When IrRuCr$_6$N$_2$ (space group P4/mmm) (biaxial ε$_∥$ = +1%, (001) plane) is calculated with PBE, the strain normal to the (001) plane is -0.570 %.
When Fe7CoPdNi5 (space group P4mm) (-1.5% biaxial strain in the (001) plane) is calculated with PBEsol, the strain normal to the (001) plane is 1.701 %.
When SnGa$_2$Ti$_2$Ge (space group P4mm) (biaxial ε$_∥$ = -1.2%, (001) plane) is calculated with PBEsol, the strain normal to the (001) plane is 0.666 %.
When HgAg$_2$I$_4$ (space group I$\bar{4}$) (biaxial ε$_∥$ = +1.2%, (001) plane) is calculated with PBEsol, the strain normal to the (001) plane is -1.552 %.
We ran PBEsol on In$_5$CuSe$_8$ (space group P$\bar{4}$2m) (biaxial ε$_∥$ = +1%, (001) plane) and found that its strain normal to the (001) plane is -1.083 %.
We ran PBE on PtCo$_5$Ti$_4$ (space group P4/mmm) (biaxial ε$_∥$ = +1%, (001) plane) and found that its strain normal to the (001) plane is -0.837 %.
We ran PBE on Sr3HfRuO7 (space group I4mm) (+1.6% biaxial strain in the (001) plane) and found that its strain normal to the (001) plane is -1.003 %.
We ran PBEsol on α-cristobalite-like CO$_2$ (biaxial ε$_∥$ = -3.6%, (001) plane) and found that its strain normal to the (001) plane is 2.233 %.
When In$_2$CdSe$_4$ (space group I$\bar{4}$2m) (biaxial ε$_∥$ = +1.2%, (001) plane) is calculated with PBEsol, the strain normal to the (001) plane is -1.371 %.
When CuAu-ordered Ga2AsSb (space group P-4m2) (+1.2% biaxial strain in the (001) plane) is calculated with r2SCAN, the strain normal to the (001) plane is -1.027 %.
When Au$_4$LaKO$_8$ (space group I$\bar{4}$) (biaxial ε$_∥$ = +2%, (001) plane) is calculated with PBEsol, the strain normal to the (001) plane is -1.393 %.
We ran PBEsol on Sr3AlNbO7 (space group I4mm) (+0.5% biaxial strain in the (001) plane) and found that its strain normal to the (001) plane is -0.472 %.
We ran PBEsol on AgHf$_2$ (space group I4/mmm) (biaxial ε$_∥$ = -1.5%, (001) plane) and found that its strain normal to the (001) plane is 1.938 %.
We ran PBE on MnFe4 (space group I4/mmm) (-2% biaxial strain in the (001) plane) (remark: doubtful) and found that its strain normal to the (001) plane is -4.196 %.
We ran PBEsol on In2AsP (space group P-4m2) (+1.2% biaxial strain in the (001) plane) and found that its strain normal to the (001) plane is -1.330 %.
We ran PBE on TiZrBa$_2$O$_6$ (space group P4/mmm) (biaxial ε$_∥$ = +2%, (001) plane) and found that its strain normal to the (001) plane is -1.199 %.